DFT results

crystal & symmetry & system & theory & result \\
\hline
FeB-type HfSi & #62 & - & LDA & density of states within about 0.4 eV of the Fermi energy 0.284 states/eV per atom \\
C$_{2}$SiTa & #186 & neutral Si on the C site (next to 3 Si and 1 Ta), 32-atom host supercell, chemical potentials taken from the elemental phases & PET-MAD-S 1.6 (machine-learned potential) & E$_{form}$ 2.69 eV \\
(0001)-oriented 1T-Li$_{2}$MnO$_{2}$ surface & - & 5.2 Å slab & PBEsol & largest single-site spin moment (m$_{max}$) 4.120 μ_B \\
TiSnSe4 & P3m1 & neutral Sn interstitial, 24-atom cell & LDA & largest single-site spin moment (m$_{max}$) 0.000 μ_B \\
(100)-oriented matlockite-type BrFSr surface & - & 6.3 Å slab & PBE & VBM depth below vacuum 5.71 eV \\
Si2CGe & P3m1 & Ga substituting for Si (next to 1 Ge and 3 Si), 25% Ga & GFN1-xTB (tight binding) & density of states within about 0.4 eV of the Fermi energy 0.229 states/eV per atom \\
antifluorite Li$_{2}$S & #225 & Cl replacing S, dopant: Cl, 12.5% & HSE06 & theoretical widest DOS gap near the Fermi level E$_{F}$ 3.889 eV; theoretical ε(lowest unoccupied) − ε(highest occupied) 0.000 eV \\
Mg2SnSiO6 & R3 & Au substituting for Mg (site 1 of 2), 1 in 8 & PBEsol & total spin magnetic moment of the cell 0.999 μ_B; largest single-site spin moment (m$_{max}$) 0.497 μ_B \\